Computed values

| Formula | Symmetry | Case | Method | Remark | Maximum zone-center phonon frequency (no LO-TO splitting) [cm-1] |
|---|---|---|---|---|---|
| Li3LaBi2 | P-3m1 | +2% biaxial strain in the (0001) plane, other dimensions held | r2SCAN+D3(BJ)-ATM | without LO-TO splitting | 333 |